Calculated properties

| compound | symmetry | system | functional | remark | defect formation energy [eV] |
|---|---|---|---|---|---|
| Ba2HgAsBi | Cc | neutral As vacancy, 30-atom cell, from the pure elements | DFT-r2SCAN | doubtful | 1.48 |
| HfZr₂NbZn₈ | Cm, no. 8 | neutral Hf_Zn (site 3 of 4), 36-atom supercell, referenced to the pure elements | DFT (LDA) | doubtful: it includes the strain energy of another functional's geometry | 0.34 |
| Ba₂TlNbO₆ | R3̄, no. 148 | neutral v_Ba, 40-atom supercell, referenced to the pure elements | SevenNet-l3i5 (machine-learned potential) | - | 7.24 |
| ZrIn₂Ga | P4/mmm, no. 123 | neutral v_Ga, 32-atom supercell, referenced to the pure elements | DFT-HSE06 | doubtful: it includes the strain energy of another functional's geometry | 0.83 |
| TaW8 | I4/mmm | neutral W vacancy (next to 2 Ta and 6 W), 27-atom cell, Ta-rich | DFT-r2SCAN | doubtful | 3.94 |
| Na2MnZrSe4 | P2/m | neutral Na vacancy (site 1 of 2), 32-atom cell, from the pure elements | DFT-PBEsol | not the ground state | 1.61 |
| Au7In6Sb2 | P-3m1 | neutral Au vacancy (site 2 of 4), 45-atom cell, from the pure elements | DFT-PBEsol | doubtful | 0.48 |
| Ba₂SiSe₅ | Cm, no. 8 | neutral v_Se (site 3 of 4), 32-atom supercell, referenced to the pure elements | DFT-r2SCAN | - | 0.23 |
| MgRh₂PdB | P4/mmm, no. 123 | neutral Mg_Rh, 30-atom supercell, referenced to the pure elements | DFT-r2SCAN | - | -0.52 |
| TaWMoSe6 | Cm | neutral Se vacancy (site 4 of 6), 27-atom cell, from the pure elements | DFT-HSE06 | doubtful: it includes the strain energy of another functional's geometry | 2.94 |
| Li₂VF₆ | P4₂/mnm, no. 136 | neutral Va_Li, 36-atom supercell, referenced to the pure elements | r2SCAN+rVV10 | doubtful: it includes the strain energy of another functional's geometry | 4.95 |
| Ba₃Nb₂S₇ | I4/mmm, no. 139 | neutral v_S (site 1 of 3), 24-atom supercell, referenced to the pure elements | MACE-MPA-0 (machine-learned potential) | - | 1.82 |